DFT results

At the RPBE//r²SCAN+rVV10 level, the reaction Cl* → Cl(g) (desorption of a radical) at a surface As adatom on otherwise clean InAs(111)B-2×2 (a neighbouring As bears nothing, 1.92 nm² cell) (remark: not checked against measurements) shows an energy change on desorption of 1.44 eV.
According to RPBE//r²SCAN+rVV10, the reaction CH3* → CH3(g) (desorption of a radical) at a surface As atom on otherwise clean (001) surface of InAs in the β2(2×4) structure (a neighbouring As bears nothing, the dimer is a top one, 2.96 nm² cell) (remark: not checked against measurements) has an energy change on desorption of 1.29 eV.
According to r²SCAN+rVV10, the reaction CH3* → CH3(g) (desorption of a radical) at a surface In atom on otherwise adsorbate-free InSb(110) surface (a neighbouring Sb bears nothing, 1.80 nm² cell) (remark: not checked against measurements) has an energy change on desorption of 1.17 eV.